Simulation summary

Within r²SCAN on r²SCAN+rVV10 geometries, an O atom (in C4H12NO3Si; bonded to H and O; accepting 2 H bonds from O, donating an H bond to O) of the adsorbed product of the step O-SiMe2(NMe2)* + O3 → O-SiMe2(NMeCH2-OOOH)* (earlier: SiMe2(NMe2)2 binds at O-H and loses NMe2 as HNMe2) on α-cristobalite SiO2 (101) with silanol number α_OH = 4.9 nm⁻² (single silanols) (coverage 0.61 per nm²) (remark: the product may have lower forms; less sure, as electrons probably drifted into a level that the hole pulls down) is found to have a final-state partial charge on O from Bader analysis, including the charge of the core hole of -0.40 e and a gain in QTAIM electron population of the adsorbate due to the core hole (exaggerates the charge transfer) of 0.13.